Computed values

Formula & System & Theory & Remark & Initial-state In 1s binding-energy shift (relative to its element's mean in the defect-free film) [eV] & Initial-state In 1s binding-energy shift (relative to the same atom without the defect) [eV] \\
\hline
amorphous In$_{2}$O$_{3}$ (a-In$_{2}$O$_{3}$) & In atom (bonded to 5 O; 2.85 Å from the defect) at interstitial H (charge +1; as a hydroxyl; nearest metals In at 2.6 Å, In at 2.6 Å, In at 2.9 Å, In at 3.0 Å and In at 3.2 Å) & DFT-r2SCAN & not checked against measurements; a learned potential made the glass; without the cell's charged background, about 0.2 eV higher per unit of positive charge; with the core hole its sign may differ & 0.19 & -0.01 \\